[LAK on r2SCAN+rVV10 geometries] N-doped 2H-MoTe₂ (P63/mmc) with 2.08% of Te sites substituted (5.4×10²⁰ cm⁻³), layered bulk crystal, periodic neutral dopants, pristine r2SCAN+rVV10 cell, no SOC (remark: not checked against measurements; its carriers are neither clearly free nor bound; the valence band edge is ill-defined): calculated minority-spin in-gap impurity band centroid above the valence band edge = 0.34 eV, calculated offset from the valence band maximum to the lower edge of the minority-spin in-gap dopant band = 0.28 eV, calculated minority-spin in-gap impurity band maximum above the valence band edge = 0.40 eV, minority-spin in-gap impurity band filling = 3 %, percentage nitrogen character of the dopant-induced in-gap band in the minority spin channel = 8 %, degree of localisation of the minority-spin in-gap impurity band on the atoms neighbouring N = 13 %